Within r²SCAN+rVV10 with HSE06 band edges, 1L-MgAl2S4/1L-HfS3 is found to have an electron barrier from HfS3 into MgAl2S4 of 1.72 eV. Within r²SCAN+rVV10 with HSE06 band edges, In2Se3-tet on phosphorene is found to have an electron barrier from phosphorene into In2Se3-tet of -0.162 eV. 1L-HfS2/1L-PtSeS was studied in r²SCAN+rVV10 with HSE06 band edges, where its electron barrier from PtSeS into HfS2 equals -0.257 eV. Within r²SCAN+rVV10 with HSE06 band edges, 1L-SnSe2/1L-MoS2 is found to have an electron barrier from MoS2 into SnSe2 of -0.893 eV. 1L-MoTe2/1L-In2Se3-up was studied in r²SCAN+rVV10 with HSE06 band edges (remark: unreliable, as it has next to no gap), where its electron barrier from In2Se3-up into MoTe2 equals 1.15 eV. Within r²SCAN+rVV10 with HSE06 band edges, 1L-PbO/1L-ZrS2 (remark: unreliable, as it has next to no gap) is found to have an electron barrier from ZrS2 into PbO of 2.73 eV. Within r²SCAN+rVV10 with HSE06 band edges, WTe2 on MoS2 is found to have an electron barrier from MoS2 into WTe2 of 0.517 eV.